Calculated properties

DFT-PBEsol predicts that Zr substituting for Y (18-fold site) in Y2Pd5Cu5 [Pmmm] (1 in 4) has an energy of substitution of 1.24 eV.